A Si atom (in Cl5Si2; bonded to 2 Cl and Si, and to O of the surface) of reacted Si2Cl6 (split into Cl5Si2 (on O) and Cl (on Zn)) on hydroxyl-covered wurtzite-type ZnO(0001) bearing 5.6 bridge-bonded OH groups per square nanometer (θ = 0.92 nm⁻²) was studied in r²SCAN ΔSCF on r²SCAN+rVV10 geometries (remark: not checked against measurements; the slab has an unscreened polarization field; other products may be lower), where its Si 2p3/2 core-level shift (CLS) from the line of Si with bonds to 3 Cl and to Si in gas-phase Si2Cl6 equals -3.50 eV, its Si 2p3/2 chemical shift in the initial-state approximation, referenced to silicon bonded to 3 Cl and one Si in the free Si2Cl6 molecule equals -2.57 eV and its Si 2p3/2 BE shift due to final-state effects (ref. Si bound to 3 Cl and Si in Si2Cl6 vapour) equals -0.93 eV. Within PBEsol ΔSCF on r²SCAN+rVV10 geometries, a Si atom (in C4H13N2Si; bonded to H and 2 N, and to O of the surface) of the adsorbed product of the step O-H* + SiH(NMe2)3 → O-SiH(NMe2)2* + HNMe2 on hydroxylated m-ZrO2(-111) slab with 4.5 bridge-bonded OH per nm² of surface (θ = 0.75 nm⁻²) (remark: not checked against measurements; the product may have lower forms) is found to have a Si 2p3/2 CLS vs. Si bonded to H and 3 N in gas-phase SiH(NMe2)3 of -0.17 eV. A Si atom (bonded to 3 O and C) of intact adsorbed Si(nPr)(OMe)3 on Mo(110) (clean surface) (θ = 0.65 nm⁻²) was studied in r²SCAN ΔSCF on r²SCAN+rVV10 geometries (remark: not checked against measurements; at best metastable, as a reacted form is lower), where its core-level Si 2p3/2 binding-energy shift (relative to Si bonded to 3 O and C in gaseous Si(nPr)(OMe)3, after adding the adsorbate-free surface's work function) equals 0.82 eV, its initial-state part of the Si 2p3/2 shift (relative to Si bonded to 3 O and C in gaseous Si(nPr)(OMe)3, after adding the adsorbate-free surface's work function) equals 2.92 eV and its final-state (screening) part of the Si 2p3/2 shift (relative to Si bonded to 3 O and C in gaseous Si(nPr)(OMe)3, after adding the adsorbate-free surface's work function) equals -2.10 eV. A Si atom (bonded to 2 H, and to O and Hf of the surface) of intact adsorbed SiH2 on hydroxylated (-111) surface of monoclinic HfO2 with 2.3 terminal and 2.3 bridging OH groups per nm² (θ = 0.76 nm⁻²) was studied in HSE06 ΔSCF on r²SCAN+rVV10 geometries (remark: not checked against measurements), where its Si 2p3/2 core-level shift with respect to Si bound to 2 H atoms in gaseous SiH2 equals -3.32 eV. Within r²SCAN ΔSCF on r²SCAN+rVV10 geometries, a Si atom (bonded to 3 H and N, and to O of the surface) of intact adsorbed trisilylamine on hydroxylated anatase TiO2(001) at a terminal OH coverage of 4.7 nm⁻² (θ = 0.78 nm⁻²) (remark: not checked against measurements; the real surface's full reconstruction is left out) is found to have a Si 2p3/2 binding energy shift relative to Si bonded to 3 H and N in gas-phase SiH3(NSi2H6) of -0.55 eV, an initial-state term of the Si 2p3/2 core-level shift versus Si with 3 H and N neighbours in SiH3(NSi2H6) vapour of 1.02 eV and a screening contribution to the Si 2p3/2 CLS relative to gas-phase SiH3(NSi2H6) (Si bonded to 3 H and N) of -1.57 eV. A Si atom (in SiH3; bonded to 3 H, and to Ge of the surface) of reacted Si2H6 (split into ClH3Si (with Cl from the slab, with no bond to the surface) and SiH3 (on Ge)) on Cl-terminated Si0.5Ge0.5(100)-(2×1) (one Cl per dimer atom) (θ = 0.82 nm⁻²) was studied in r²SCAN ΔSCF on r²SCAN+rVV10 geometries (remark: not checked against measurements; one random arrangement of the alloy; other products may be lower), where its Si 2p3/2 core-level shift (CLS) from the line of Si with bonds to 3 H and to Si in gas-phase Si2H6 equals -1.05 eV, its Si 2p3/2 chemical shift in the initial-state approximation, referenced to silicon bonded to 3 H and one Si in the free Si2H6 molecule equals 1.06 eV and its Si 2p3/2 BE shift due to final-state effects (ref. Si bound to 3 H and Si in Si2H6 vapour) equals -2.11 eV. Within r²SCAN ΔSCF on r²SCAN+rVV10 geometries, a Si atom (bonded to H and 3 C) of intact adsorbed SiHMe3 on amorphous Al2O3 bearing 7.2 fluorine atoms per square nanometer (θ = 0.90 nm⁻²) (remark: not checked against measurements; one small patch, and a learned potential made the glass; the surface is metastable, as it has a lower form) is found to have a core-level Si 2p3/2 binding-energy shift (relative to Si bonded to H and 3 C in gaseous SiHMe3) of 1.02 eV, an initial-state part of the Si 2p3/2 shift (relative to Si bonded to H and 3 C in gaseous SiHMe3) of 1.88 eV and a final-state (screening) part of the Si 2p3/2 shift (relative to Si bonded to H and 3 C in gaseous SiHMe3) of -0.86 eV.